Calculated properties

Crystal & Space group & Case & Theory & Remark & Result \\
\hline
gaseous InH(NEt2) & - & name: (diethylamido)hydridoindium & G0W0@ωB97X-D3(BJ)//ωB97X-D3(BJ) & not checked against measurements & IE of occupied level 7, numbered from the top with degenerate levels merged 12.4 eV; IE of occupied level 8, numbered from the top with degenerate levels merged 12.9 eV; IE of occupied level 9, numbered from the top with degenerate levels merged 13.4 eV; IE of occupied level 10, numbered from the top with degenerate levels merged 13.8 eV; IE of occupied level 11, numbered from the top with degenerate levels merged 14.2 eV; IE of occupied level 12, numbered from the top with degenerate levels merged 15.5 eV \\
amorphous InGaZnO_x (In/Ga/Zn molar ratio 1/3/2) & - & O atom (bonded to 2 In and 2 Zn; 2.60 Å from the defect) at interstitial H (charge +1; as a hydroxyl; nearest metals Ga at 2.4 Å, In at 2.5 Å, In at 2.5 Å, Zn at 2.7 Å and Ga at 2.9 Å) & r²SCAN & not checked against measurements; a learned potential made the glass; without the cell's charged background, about 0.2 eV higher per unit of positive charge; with the core hole its sign may differ & initial-state O 1s core-level binding energy shift relative to the O average in the defect-free film 0.11 eV; change in the atom's initial-state O 1s binding energy on introducing the defect -0.05 eV \\
gaseous Ir(hfac)(CO) & - & name: carbonyl(hexafluoroacetylacetonato)iridium & G0W0@ωB97X-D3(BJ)//ωB97X-D3(BJ) & not checked against measurements & IE of occupied level 7, numbered from the top with degenerate levels merged 13.3 eV; IE of occupied level 8, numbered from the top with degenerate levels merged 15.2 eV; IE of occupied level 9, numbered from the top with degenerate levels merged 15.3 eV; IE of occupied level 10, numbered from the top with degenerate levels merged 15.6 eV; IE of occupied level 11, numbered from the top with degenerate levels merged 15.8 eV; IE of occupied level 12, numbered from the top with degenerate levels merged 16.0 eV \\
a-HfO2 dosed with 5.0 HCl per nm², starting from the bare surface & - & recoil ejection of HfCl3 from the surface, kick along the outward normal to the group HfCl3 as a whole with ligands that it shared with its neighbours, which has 3 Hf-O and 2 Cl-Hf bonds to the surface and whose Hf lies 2.27 Å below the highest atom, 1.19 nm² cell at 0 K & r2SCAN molecular dynamics & not checked against measurements; a learned potential made the glass & estimated outward translational kinetic energy of emitted HfCl3(OH) far from the surface, given a recoil of 12.27 eV 1.92 eV; estimated outward translational kinetic energy of emitted HfCl3(OH) far from the surface, given a recoil of 18.49 eV 6.97 eV \\
zincblende GaSb & - & Te–Zn defect pair (TeSb–ZnGa), in its lowest form at each charge & r²SCAN & not checked against measurements & relaxation volume in charge state 0 1.2 Å3; slope of the defect formation energy versus biaxial strain in the (001) plane (tensile positive) for charge state 0 -4 meV/%; dE_f/dε for uniaxial stress ∥ [110] (ε > 0 in tension, q = 0, min. over orientations) -3 meV/%; strain derivative of the defect formation energy for uniaxial stress along [110] (tensile strain positive), charge state 0, maximum over defect orientations -1 meV/% \\
RuAl & Pm-3m, no. 221 & Y diffusion by exchange with a vacancy, on Ru's site, paired with a vacancy of Ru & optB86b-vdW on r2SCAN geometries & not checked against measurements; an upper bound; activation energies built on it missed their lab check & migration barrier in all three dimensions 2.06 eV; highest saddle-point energy for solute jumps, relative to the most stable solute–vacancy pair 1.12 eV \\
the reaction Al(C2H5)3Cl* → Al(C2H5)3* + Cl* on Al/Cu-terminated θ-CuAl2(101) & - & - & rev-vdW-DF2 & this method puts whole depositions too far uphill & reaction energy E_rxn, non-interacting separate adsorbates -0.34 eV \\
Hf(NEtMe)4 adsorbed on Si0.5Ge0.5(100), with OH on each dimer's Si and H on its Ge, on alternate sides of the row & - & coverage 0.41 per nm², reacted: HfC12H33N4 (with H from the surface, on O) & ωB97M-V//r2SCAN+rVV10 & not checked against measurements; one random arrangement of the alloy; other products may be lower & energy of reactive adsorption from the gas phase, negative for exothermic adsorption -2.47 eV \\